SCAN+rVV10 run on Mg₂SnGeN₄ [Pmn2₁] finished: E_form = -0.67 eV atom⁻¹
r2SCAN meta-GGA run on B₃AlAsSb₃ [P3m1] finished: DOS near EF (about ±0.2 eV) = 0.142 states/eV per atom